First-principles data

## PtRh3Sr2As4 (P-4m2, No. 115)
r²SCAN results
worst-axis ρ_0λ: 42.3 ×10⁻¹⁶ Ω m²

## Cr3Mn3O8 (C2/m, No. 12)
r²SCAN+U results
electron effective mass: 2.10 m_e

## Pt3MnSb8 (R-3, No. 148)
r²SCAN results
bulk modulus K: 96 GPa

## Cu2Cs3Cl5 (Pnma, No. 62)
r²SCAN+rVV10 shifted to the HSE06 gap results
RI (long-wavelength limit): 1.70
ε_∞: 2.90
optical constant n at 589 nm: 1.73
birefringence Δn at long wavelengths: 0.025
optical birefringence at 589 nm: 0.027
Abbe number: 40